First-principles data

monoclinic Y3Ga2AlN6 [Cm] / PBEsol / average distance from the Y site to its 4 nearest neighbors: 2.227 angstrom
cubic Sn2HfTiO6 [Fm-3m] / PBE / CBM effective mass: 0.24 mₑ
monoclinic ZrSnS4 [C2/m] / PBE+D3(BJ) / V/N: 22.2 Å³/atom
cubic GdRu2 [Fd-3m], -1.2% biaxial strain in the (001) plane / LDA / V/N: 16.9 Å³/atom
rhombohedral Nb4VC5 [R-3m], -1% biaxial strain in the (11-20) plane / PBEsol / c-axis length: 37.48 angstrom / density ρ: 7.680 g/cc / mean NN distance: 2.161 angstrom / smallest first-neighbour distance of niobium: 2.186 angstrom / maximum distance from Nb to its first-shell neighbors: 2.221 angstrom / lattice strain Δd/d0 of the (11-20) planes: 0.677 %
monoclinic Ga6N5P [Cm], +3% biaxial strain in the (001) plane, other dimensions held / PBE / strain energy Es: 23.04 meV/atom / mean in-plane stress σ∥ (positive = tensile): 8.887 GPa
trigonal Bi7AsS4 [P3m1] / WC / electronic density of states near the Fermi level (within about 0.4 eV): 0.345 states/eV per atom
orthorhombic Ga7AlSb8 [Pmm2], -0.8% biaxial strain in the (001) plane / PBEsol / V/N: 28.4 Å³/atom